First-principles data

PBEsol gives Cu2GaBTe4 in I-4 (-0.5% uniaxial strain along [100]) a strain-induced change in total energy of 0.113 meV per atom and a stress along the uniaxial loading direction (positive for tension) of -0.303 GPa. PBEsol predicts that β-MoB in Cmcm (-1.6% biaxial strain in the (001) plane) has a DOS near E_F (about ±0.2 eV) of 0.421 states/eV per atom, an average v_F of 6.131 10⁵ m/s, a strain-induced change in total energy of 10.46 meV per atom and a direction-averaged in-plane stress σ_ip (positive for tension) of -10.59 GPa. PET-OMAD-S (machine-learned potential) predicts that MgPb2S2Se in P-3m1 has a G_VRH of 30.11 GPa, a Hill-averaged Young's modulus of 76.93 GPa, an elastic modulus C11 of 86.18 GPa, an elastic modulus C12 of 36.26 GPa, an elastic modulus C13 of 44.01 GPa and an elastic modulus C33 of 100.8 GPa. PBEsol gives Ti2GaB6 in R-3m (remark: without LO-TO splitting) a maximum zone-center phonon frequency (no LO-TO splitting) of 940 cm-1. PBEsol gives AlBP2 in P3m1 (+2% uniaxial strain along [11-20]) a strain-induced change in total energy of 3.442 meV per atom and a stress along the uniaxial loading direction (positive for tension) of 3.459 GPa. SevenNet-0 (machine-learned potential) predicts that MoNbTa in I4/mmm has a formation energy per atom of -0.15 eV atom⁻¹. PET-OMAD-S (machine-learned potential) gives RuW4 in I4/m a B_0 of 301 GPa. PBEsol+DMFT gives TiRuNiZn in Pmmm (on the lattice of ScRuNiZn) a largest persistent d-electron local moment in the paramagnet of 0.076 Bohr magnetons, a largest instantaneous d-shell moment m_inst of 1.596 Bohr magnetons and a quasiparticle mass enhancement of 1.192.